Computed values

1. orthorhombic Y<sub>3</sub>Si<sub>5</sub> (space group Fdd2): DFT-r2SCAN shear modulus G 61 GPa, E-modulus 149 GPa